PET-MAD-S 1.6 (machine-learned potential) gives Nb2BiS6 (C2/m, #12) (-1% isotropic strain within the (001) plane) a V/N of 23.6 A^3/atom. r²SCAN+D3(BJ) predicts that CaAsO3 (R-3, #148) has a median energy of optical excitations of 6.874 eV. PBEsol predicts that MnFe2PtCo2 (P4mm, #99) (remark: doubtful) has an electronic DOS in a window of about ±0.4 eV centered on the Fermi energy of 0.843 states/eV per atom and a maximum spin magnetic moment on a single atom of 3.191 μ_B. PBEsol gives Zr5Ge (P-62m) a V/N of 20.9 A^3/atom. DD-RSH-CAM gives Ba4PbO5 (I4, #79) a calculated E_gap of 4.08 eV. HSE06+D3 predicts that B2S2O9 (C2, #5) has a V/N of 10.8 A^3/atom. PBEsol gives W2Mo2CrC5 (Cm) a V/N of 9.9 A^3/atom. r2SCAN predicts that MnFe3PtNi3 (Imm2) (-1% biaxial strain in the (001) plane) has an a-axis lattice constant of 3.672 Å, a lattice parameter b of 3.689 Å, a c-axis lattice parameter of 14.29 Å, a ρ_calc of 10.19 g/cc, an average nearest-neighbor distance of 2.528 Å and a minimum first-shell distance around Fe of 2.499 Å. PET-OMat-S (machine-learned potential) gives LaNbB4 (P6/mmm, #191) (remark: without LO-TO splitting) an ω_max(Γ) of 751 cm^-1. HSE06+D3 predicts that C4OS5 (Pc, #7) (pressurized to 8 GPa) has an electron effective mass m* of 1.28 m_0. r2SCAN predicts that β-Zn2V2O7 (C2/m) has an a-axis lattice constant of 6.506 Å, a lattice parameter b of 8.492 Å, a c-axis lattice parameter of 4.986 Å, a ρ_calc of 4.293 g/cc, an average nearest-neighbor distance of 1.768 Å and a conventional unit cell angle β of 104.6 deg. HSE06+D3(BJ) gives HfSnS3Se (Pm, #6) a heat of formation of -1.11 eV per atom. HSE06 predicts that Ba2SrPbS4 (P2/m) (on the lattice of Ba2SrCaS4) has a calculated lowest direct bandgap of 3.204 eV. HSE06 predicts that BaAg2GeS3Se (P21) (-1% biaxial strain in the (100) plane) has a V/N of 24.7 A^3/atom. PBEsol+D3(BJ) predicts that CsZnP (P-6m2, #187) ([1-100] axis strained uniaxially by -2.4%) has an electron effective mass m* of 0.33 m_0. r²SCAN+rVV10+SOC gives Pb3Zn5S6Te2 (P3m1, #156) (constrained to the Cd3Zn5S6Te2 lattice) a directional harmonic mean hole mass ⟨1/mh*⟩⁻¹ of 0.318 m_0. r²SCAN0 gives B-Ta2O5 (C2/c) a calculated E_gap of 5.71 eV. As measured, Ta2O5 (phase not stated) has a band gap of 3.9 eV. r²SCAN+rVV10 gives KLiCdS2 (C2/m, #12) an electron effective mass m* of 0.29 m_0. HSE06+D3(BJ) gives Hf2ZrNbS8 (P3m1, #156) (pressurized to 2 GPa) an electronic DOS in a window of about ±0.4 eV centered on the Fermi energy of 0.158 states/eV per atom. r2SCAN predicts that K2TaBr6 (Fm-3m, #225) (-0.75% isotropic strain within the (001) plane) has a V/N of 31.7 A^3/atom. HSE06 gives RbKHgSb (F-43m, #216) an electronic DOS in a window of about ±0.2 eV centered on the Fermi energy of 0.457 states/eV per atom and a ⟨vF⟩ of 4.520 10⁵ m/s. r2SCAN predicts that Ni2Pd4Co3In3 (P3m1, #156) has a V/N of 14.8 A^3/atom. PBEsol gives MgCdCoAs2O8 (P1, #1) (-0.8% isotropic strain within the (001) plane) (remark: doubtful) a directional harmonic mean hole mass ⟨1/mh*⟩⁻¹ of 4.899 m_0. r²SCAN+D4 predicts that AgZn2GaTe4 (I-42m, #121) has a calculated lowest direct bandgap of 1.193 eV.